DFT results

Formula	Space group	Case	Method	Remark	Result
CuAsTe	Pbcn, #60	(100) facet	r2SCAN	-	r2SCAN-calculated hydrogen adsorption energy ΔE_H 0.84 eV
Zr₂MoCN	No. 129	(1 1 0) facet, slab: large	r2SCAN	-	r2SCAN-calculated hydrogen adsorption energy ΔE_H -1.18 eV
Hf2CuAl9	P4/mmm	(001) surface, slab: large	r2SCAN	-	r2SCAN-calculated hydrogen adsorption energy ΔE_H -0.07 eV; r2SCAN-calculated nitrogen adsorption energy ΔE_N -0.89 eV; hydrogen adsorption energy minus nitrogen adsorption energy with the r2SCAN meta-GGA functional 0.83 eV
Cu$_2$Ni$_8$Te$_9$	P4, #75	(110) facet, slab: large	r2SCAN	-	r2SCAN-calculated hydrogen adsorption energy ΔE_H -0.79 eV
NiPt$_2$Zn	P4/mmm, #123	(111) facet	r2SCAN	-	r2SCAN-calculated hydrogen adsorption energy ΔE_H -0.58 eV; r2SCAN-calculated sulfur adsorption energy ΔE_S -1.69 eV; hydrogen adsorption energy minus sulfur adsorption energy with the r2SCAN meta-GGA functional 1.10 eV
Ni$_{21}$Cd$_5$In$_9$Sb$_7$	P$\bar{6}$, #174	(0001) facet, slab: large	r2SCAN	-	r2SCAN-calculated hydrogen adsorption energy ΔE_H -0.78 eV; r2SCAN-calculated sulfur adsorption energy ΔE_S -1.27 eV; hydrogen adsorption energy minus sulfur adsorption energy with the r2SCAN meta-GGA functional 0.48 eV
Co$_3$CdN	Pm$\bar{3}$m, #221	(100) facet	r2SCAN	-	r2SCAN-calculated hydrogen adsorption energy ΔE_H -0.55 eV
Pd$_{15}$B$_2$	P3, #143	(0001) facet, slab: large	r2SCAN	-	r2SCAN-calculated hydrogen adsorption energy ΔE_H -0.70 eV; r2SCAN-calculated oxygen adsorption energy ΔE_O 0.99 eV; hydrogen adsorption energy minus oxygen adsorption energy with the r2SCAN meta-GGA functional -1.70 eV
MgIrSn	Fddd, #70	(011) facet, slab: large	r2SCAN	-	r2SCAN-calculated hydrogen adsorption energy ΔE_H -0.80 eV; r2SCAN-calculated sulfur adsorption energy ΔE_S -1.38 eV; hydrogen adsorption energy minus sulfur adsorption energy with the r2SCAN meta-GGA functional 0.58 eV
Fe$_4$As$_5$Se$_3$	P1, #1	(100) facet, slab: large	r2SCAN	-	r2SCAN-calculated hydrogen adsorption energy ΔE_H 0.03 eV; r2SCAN-calculated oxygen adsorption energy ΔE_O 0.98 eV; hydrogen adsorption energy minus oxygen adsorption energy with the r2SCAN meta-GGA functional -0.96 eV
ScNbC2	I41/amd	slab: large	r2SCAN	−0.82 eV on another face	r2SCAN-calculated hydrogen adsorption energy ΔE_H -0.56 eV
Fe$_3$Te$_4$	C2/m, #12	(001) facet	r2SCAN	-	r2SCAN-calculated hydrogen adsorption energy ΔE_H 0.65 eV
Co$_4$Ga$_3$Ge	Im$\bar{3}$m, #229	(110) facet, slab: large	r2SCAN	-	r2SCAN-calculated hydrogen adsorption energy ΔE_H -0.39 eV; CH$_3$ adsorption energy (r2SCAN) 0.80 eV; r²SCAN adsorption energy difference ΔE_H − ΔE_CH$_3$ -1.19 eV
NiAs-type CoSb	-	(10$\bar{1}$1) facet, slab: large	r2SCAN	-	r2SCAN-calculated hydrogen adsorption energy ΔE_H -0.64 eV; r2SCAN-calculated sulfur adsorption energy ΔE_S -1.11 eV; hydrogen adsorption energy minus sulfur adsorption energy with the r2SCAN meta-GGA functional 0.47 eV
NiAsTe	P2$_1$3, #198	(100) facet, slab: large	r2SCAN	-	r2SCAN-calculated hydrogen adsorption energy ΔE_H 0.03 eV; CO adsorption energy (r2SCAN) -0.87 eV; r²SCAN adsorption energy difference ΔE_H − ΔE_CO 0.90 eV
KTa$_6$Se$_8$	P$\bar{3}$, #147	(10$\bar{1}$0) facet, slab: large	r2SCAN	-	r2SCAN-calculated hydrogen adsorption energy ΔE_H -1.27 eV